First-principles data

Crystal; Symmetry; Method; Result
As4 Ga4 Hg1 S1; R3m, no. 160; HSE06 hybrid DFT; "lattice parameter a 4.032 Å; c 49.84 Å; mass density 5.759 g/cm³; avg. NN distance rNN 2.436 Å; shortest Hg–neighbor distance in the first coordination shell 2.554 Å; maximum first-shell bond length around mercury 2.607 Å"
HfTiAg10; I4/mmm; r2SCAN meta-GGA; "lattice parameter a 4.140 Å; c 24.58 Å; mass density 10.29 g/cm³; avg. NN distance rNN 2.898 Å; shortest Ag–neighbor distance in the first coordination shell 2.885 Å; maximum first-shell bond length around silver 2.946 Å"